Computed values

HSE06 predicts that RbAu (No. 225) has a calculated band gap of 2.6 eV.

r²SCAN gives CrS (No. 194) a ρ of 4.37 g/cm3, a formation energy with respect to competing phases of 27 meV atom⁻¹, a crystal binding energy relative to isolated atoms of 4.09 eV per atom and a D(EF) of 0.40 per eV per atom. In experiments on it, the density is 4.85 g/cm³ (hexagonal). In experiments on CrS (phase not stated), the cohesive energy is 824 kJ/mol (heats of formation).

r2SCAN+rVV10 predicts that KSiO(OH)3 (R3) has a magnetic moment per atom of 0.0 μB per atom.

r2SCAN+U gives Li4VF7 (No. 216) an atomic volume of 12 A^3/atom.